First-principles data

At the RPBE at r2SCAN's lattice level, a lanthanum-on-hafnium substitution paired with a hydrogen interstitial in zircon-type HfSiO₄ (charge 0, C1 symmetry, local vibrational mode: the 3rd highest of 4, in a phonon gap) (remark: its lab check passed, but had no case like this) shows a vibrational wavenumber in the harmonic approximation using a cell with 96 sites and a single k point of 810 cm⁻¹.
According to r2SCAN, an O atom (bonded to 3 In and 1 Zn; 3.37 Å from the defect) at an O vacancy holding one H (charge -1; as H on metal; the missing O was bonded to 1 In and 2 Zn; nearest metals Zn at 1.8 Å, In at 1.9 Å, Zn at 1.9 Å, In at 3.1 Å and Ga at 3.5 Å) in amorphous 3:1:2 indium-gallium-zinc oxide (remark: not checked against measurements; a learned potential made the glass; it may ionize in a larger cell; metals trap two of the electrons, and in HSE06 such forms are almost never as stable as charge +1; without the cell's charged background, about 0.2 eV higher per unit of positive charge; with the core hole its sign may differ) has an initial-state oxygen 1s core-electron binding energy minus its mean value in the film without defects of -0.30 eV and a defect-induced initial-state shift in the O 1s binding energy of the same atom of -0.14 eV.
According to RPBE on r2SCAN+rVV10 geometries, an MFM capacitor at 0 V (ferroelectric: Pca21 Hf₀.₅Zr₀.₅O₂ (111), both electrodes: Pt (111)) (6 cation planes thick, ordered alloy, fcc Pt strained to fit the film, abrupt single-domain model, polarization counted from cubic fluorite, with Y in place of all the outermost cations and 1/2 O removed for each outermost cation at its top interface, polarized toward the top interface) (remark: not checked against measurements; an electrode reconstructed) has a normal component of the electric field within the film (negative if directed against the polarisation) of 2.3 MV/cm.
According to PBE0-D3(BJ)/SMD//B3LYP-D4, the oxidation of the Ge–Si linkage in the SiGe model compound Ge(GeH₃)(SiH₃)(OH)–SiH₃ with AcOOH in H2O (3 extra explicit H2O, [etchant] = 1 M, multistep oxidation pathway) (remark: this method missed its lab check; the vibrations don't confirm a saddle; ωB97M-V's barriers for Ge and SiGe are far above those from measured etch rates) has a log10 of the per-bond transition state theory rate in s⁻¹ at 25 °C in 1 M etchant of 0.2.
According to r2SCAN+rVV10, the band of the C-H stretch of CH bonded to two C and Ru (8 modes per cell) at the reacting site after the step RuCp2 → C10H9Ru* + H* (RuCp2 dissociates at a C-H bond of a ring) on Ru(0001), with a quarter layer of O in hcp hollows (2×2) (slab model with a cell area of 1.0 nm²) (remark: not checked against measurements; the product may have lower forms) has an I_IR per cell (E ⊥ surface) of 5.5 km/mol.
At the RPBE//r2SCAN+rVV10 level, the reaction HBr(g) → Br(surface) + 1/2 H2(g) on Br-adsorbed Ag(111) (θ = 6.9 Br/nm², initially adsorbate-free surface) (in-plane supercell area: 0.86 nm2) (remark: r2SCAN+rVV10 missed its lab check; a rebuilt layer, which a real surface needn't reach) shows a mean energy change of the reaction on going from zero to this coverage of -0.42 eV.
According to r2SCAN on HSE06 geometries, a zinc-on-yttrium substitution in C-type Y₂O₃ (charge +1, spin 1, on the Y site with 6 O at a mean 2.28 Å, about C2 symmetry, nucleus: O with 4 Y at 2.24 to 2.38 Å, 2.8 Å from the atom with the most spin, mean of 2 alike) (remark: a lower, rearranged state exists; the sign means little, as η is near 1) has an eQV_zz/h at the ¹⁷O nucleus of -1.59 MHz.
According to r2SCAN, S segregated to the coincidence interface between Ru(0001) and Ta-terminated TaN(0001) in the WC structure (areal solute density 1/1.01 nm⁻², commensurate 16:13 surface cells, θ = 13.9°, ε(TaN) = 2.2%, 2.2%) (remark: not checked against measurements; an idealized interface, with no sites tried inside the TaN; the host has moments that may be an artifact; the conductor would break within itself first) has a surface segregation energy E_seg^surf relative to substitution in bulk Ru, solute on the TaN fracture surface (negative if bound) of -6.13 eV.
At the HSE06 level, a silicon-on-gallium substitution paired with a gallium vacancy in zinc-blende GaAs [No. 216] (charge 0, spin 1, about C1 symmetry, nucleus: Ga with 4 As at 2.45 to 2.52 Å, 5.95 Å from the atom with the most spin) (remark: the ground state is unsure) shows an integrated spin magnetization in the atom's Voronoi volume of 0.024 electrons, a site-projected net spin of s character (PAW sphere) of 0.005 electrons, an integrated p spin density inside the atomic PAW sphere of 0.015 electrons and a d-orbital spin population in the atom's PAW sphere of 0.002 electrons.
At the r2SCAN-D4//ωB97X-D3(BJ) level, the encounter complex of Ru(PF₃)₄ and CH₄ en route to the oxidative-addition product RuH(CH₃)(PF₃)₄ in the gas phase (calculated as a singlet) (remark: not checked against measurements) shows a ΔH_298 with respect to the isolated reactants of -29.7 kJ/mol.
According to transition-state theory on RPBE with r2SCAN+rVV10's prefactor, a single silver adatom at a close-packed step of Pt(100) (remark: the same calculation in r2SCAN+rVV10 missed its lab check on barriers) has a jump rate per path over the step edge to the lower terrace at 25 °C of 69000 s⁻¹, a jump rate per path over the step edge to the lower terrace at 100 °C of 2.3e+06 s⁻¹, a jump rate per path over the step edge to the lower terrace at 250 °C of 1.2e+08 s⁻¹ and a jump rate per path over the step edge to the lower terrace at 400 °C of 1.1e+09 s⁻¹.
At the RPBE level, a single Zn adatom at an A step (with a square microfacet) of Al(111) shows an energy at the lower step edge relative to the terrace of -0.507 eV.